Computed values

Within SevenNet-l3i5 (machine-learned potential), Ta2N in P-3m1 (-1.2% uniaxial strain along [0001]) is found to have a strain energy of 1.558 meV per atom and a tension-positive uniaxial stress of -3.068 GPa.